Calculations on lead difluoride (space group #225) with DFT-PBE yield a mean electron effective mass of 0.69 m_e.